- initially bare TiN(100), after adsorbing 2.8 O per nm², 0.71 nm² cell: r²SCAN+rVV10 (remark: a rebuilt layer, which a real surface needn't reach) mean net atomic charge (Bader) of added O with 1 Ti neighbours -0.91 e, mean O-Ti bond distance for added O coordinated to 1 Ti 1.624 Å
- H-terminated Si(110) (one H per top Si atom) with 1.6 HCl per nm² adsorbed, in-plane supercell area: 1.25 nm2: r²SCAN+rVV10 (remark: a rebuilt layer, which a real surface needn't reach) mean net atomic charge (Bader) of added Cl with 1 Si neighbours -0.78 e, mean Cl-Si bond distance for added Cl coordinated to 1 Si 2.058 Å
- NiAl(110) slab, initially bare, with H surface coverage of 4.3 atoms per square nanometre, in-plane supercell area: 0.92 nm2: r²SCAN+rVV10 mean Bader charge (added H bonded to 1 Al and 2 Ni) -0.45 e, mean H-Ni bond length (added H bonded to 1 Al and 2 Ni) 1.680 Å, mean H-Al bond length (added H bonded to 1 Al and 2 Ni) 1.998 Å
- AlN(0001) (0.75 ML NH$_2$ and 0.25 ML NH$_3$ filling the Al top sites) + 1.0 HF adsorbed per nm², in-plane supercell area: 1.00 nm2: r²SCAN+rVV10 (remark: the polar slab has an unscreened field) mean net atomic charge (Bader) of added H with 1 N neighbours 0.45 e, mean H-N bond distance for added H coordinated to 1 N 1.026 Å
- initially bare GaN(10-10), after adsorbing 3.0 HCl per nm², 0.99 nm² cell: r²SCAN+rVV10 mean net atomic charge (Bader) of added H with 1 N neighbours 0.40 e, mean H-N bond distance for added H coordinated to 1 N 1.023 Å
- initially bare Pt(111), after adsorbing 22.5 H per nm², 0.80 nm² cell: r²SCAN+rVV10 (remark: a rebuilt layer, which a real surface needn't reach; r2SCAN+rVV10's magnetism here may be an artefact) mean net atomic charge (Bader) of added H with 1 Pt neighbours 0.01 e, mean H-Pt bond distance for added H coordinated to 1 Pt 1.549 Å
- HF-dosed m-ZrO$_2$($\bar{1}$11), initially clean, at an uptake of 6.8 HF nm⁻², in-plane supercell area: 1.33 nm2: r²SCAN+rVV10 (remark: a rebuilt layer, which a real surface needn't reach) mean net atomic charge (Bader) of added H with 1 O neighbours 0.64 e, mean H-O bond distance for added H coordinated to 1 O 0.975 Å
- wurtzite ZnO(10$\bar{1}$0) with 8.9 H/nm² adsorbed on the bare surface, in-plane supercell area: 1.34 nm2: r²SCAN+rVV10 mean net atomic charge (Bader) of added H with 1 Zn neighbours -0.39 e, mean H-Zn bond distance for added H coordinated to 1 Zn 1.552 Å
- initially clean Al(110) after adsorption of 8.9 I atoms per nm², in-plane supercell area: 0.90 nm2: r²SCAN+rVV10 (remark: a rebuilt layer, which a real surface needn't reach) mean net atomic charge (Bader) of added I with 1 Al neighbours -0.70 e, mean I-Al bond distance for added I coordinated to 1 Al 2.509 Å
- initially bare β-Si3N4(10-10), after adsorbing 2.3 HCl per nm², 1.32 nm² cell: r²SCAN+rVV10 (remark: a rebuilt layer, which a real surface needn't reach) mean net atomic charge (Bader) of added H with 1 N neighbours 0.44 e, mean H-N bond distance for added H coordinated to 1 N 1.016 Å
- initially bare anatase TiO2(101), after adsorbing 0.9 HF per nm², 1.16 nm² cell: r²SCAN+rVV10 mean net atomic charge (Bader) of added F with 1 Ti neighbours -0.65 e, mean F-Ti bond distance for added F coordinated to 1 Ti 1.793 Å
- initially clean Mo(100) after adsorption of 30.3 F atoms per nm², in-plane supercell area: 0.79 nm2: r²SCAN+rVV10 (remark: a rebuilt layer, which a real surface needn't reach; its electronic state is in doubt; r2SCAN+rVV10's magnetism here may be an artefact) mean net atomic charge (Bader) of added F with 2 Mo neighbours -0.70 e, mean F-Mo bond distance for added F coordinated to 2 Mo 2.078 Å
- HCl-adsorbed MgO(100) (surface density 11.4 HCl nm⁻², no preadsorbed species), in-plane supercell area: 1.41 nm2: r²SCAN+rVV10 (remark: a rebuilt layer, which a real surface needn't reach) mean net atomic charge (Bader) of added H with 1 O neighbours 0.59 e, mean H-O bond distance for added H coordinated to 1 O 0.974 Å
- initially clean Ni(110) after adsorption of 2.9 H atoms per nm², in-plane supercell area: 0.68 nm2: r²SCAN+rVV10 (remark: its electronic state is in doubt) mean net atomic charge (Bader) of added H with 3 Ni neighbours -0.30 e, mean H-Ni bond distance for added H coordinated to 3 Ni 1.693 Å
- initially clean NiSi(010) (Pnma setting, b the shortest axis) after adsorption of 3.5 Br/nm², in-plane supercell area: 1.13 nm2: r²SCAN+rVV10 (remark: a rebuilt layer, which a real surface needn't reach; the starting surface has a lower form) mean net atomic charge (Bader) of added Br with 1 Si neighbours -0.65 e, mean Br-Si bond distance for added Br coordinated to 1 Si 2.248 Å
- HBr-dosed m-HfO$_2$($\bar{1}$11), initially clean, at an uptake of 5.3 HBr nm⁻², in-plane supercell area: 1.31 nm2: r²SCAN+rVV10 (remark: a rebuilt layer, which a real surface needn't reach) mean net atomic charge (Bader) of added Br with 1 Hf neighbours -0.66 e, mean Br-Hf bond distance for added Br coordinated to 1 Hf 2.669 Å
- rearranged model of amorphous Al$_2$O$_3$ with OH termination in which chlorine replaces 3.6 OH groups per square nanometer, in-plane supercell area: 1.11 nm2: r²SCAN+rVV10 (remark: a rebuilt layer, which a real surface needn't reach; one patch of a glass that a learned potential made) mean net atomic charge (Bader) of added Cl with 1 Al neighbours -0.83 e, mean Cl-Al bond distance for added Cl coordinated to 1 Al 2.136 Å
- initially bare cubic TaN(100), after adsorbing 2.6 Cl per nm², 0.77 nm² cell: r²SCAN+rVV10 (remark: the starting surface has a lower form) mean net atomic charge (Bader) of added Cl with 1 Ta neighbours -0.66 e, mean Cl-Ta bond distance for added Cl coordinated to 1 Ta 2.392 Å
- initially bare amorphous InGaZnO$_4$ surface at an adsorbed HF coverage of 12.0 nm⁻², in-plane supercell area: 1.16 nm2: r²SCAN+rVV10 (remark: a rebuilt layer, which a real surface needn't reach; one patch of a glass that a learned potential made) mean net atomic charge (Bader) of added H with 1 O neighbours 0.64 e, mean H-O bond distance for added H coordinated to 1 O 0.983 Å
- rearranged form of bare C54-TiSi2(001), after adsorbing 7.7 H per nm², in-plane supercell area: 1.57 nm2: r²SCAN+rVV10 (remark: a rebuilt layer, which a real surface needn't reach) mean Bader charge (added H bonded to 1 Si and 1 Ti) -0.68 e, mean H-Ti bond length (added H bonded to 1 Si and 1 Ti) 1.928 Å, mean H-Si bond length (added H bonded to 1 Si and 1 Ti) 1.643 Å
- rearranged form of α-cristobalite SiO2(101) with NH2, after replacing 3.7 NH2 per nm² by Cl, in-plane supercell area: 1.63 nm2: r²SCAN+rVV10 (remark: the surface is metastable, as it has a lower form) mean net atomic charge (Bader) of added Cl with 1 Si neighbours -0.79 e, mean Cl-Si bond distance for added Cl coordinated to 1 Si 2.029 Å
- bare 2×1-reconstructed diamond(100), dimers symmetric, following oxygen adsorption to 1.0 × 10¹⁴ cm⁻², in-plane supercell area: 1.01 nm2: r²SCAN+rVV10 (remark: r2SCAN+rVV10's magnetism here may be an artefact) mean net atomic charge (Bader) of added O with 2 C neighbours -0.89 e, mean O-C bond distance for added O coordinated to 2 C 1.427 Å
- initially bare Ir(111), after adsorbing 5.2 I per nm², 0.76 nm² cell: r²SCAN+rVV10 mean Bader charge on adsorbed I coordinated to 3 Ir at the fcc site -0.06 e, d$_{avg}$(I–Ir) for fcc-hollow I adatoms each bound to 3 Ir 2.749 Å
- H adsorbed on clean Ge(100)-p(2×2) with tilted dimers, 3.1 atoms/nm², in-plane supercell area: 1.28 nm2: r²SCAN+rVV10 mean net atomic charge (Bader) of added H with 1 Ge neighbours -0.30 e, mean H-Ge bond distance for added H coordinated to 1 Ge 1.539 Å